Simulation summary

| compound | system | functional | remark | dopant–vacancy pair binding energy, adjacent Nb vacancy, positive if attractive [eV] | E_m (hop into adjacent Nb vacancy) [eV] |
|---|---|---|---|---|---|
| In substituted at the Nb position in non-crystalline Ni60Nb40 | averaged over the different sites | RPBE on r2SCAN geometries | not checked against measurements; a learned potential made the glass; only 2 sites gave a value; sites were chosen for an easy hop of the host's atom | 0.10 | 0.41 |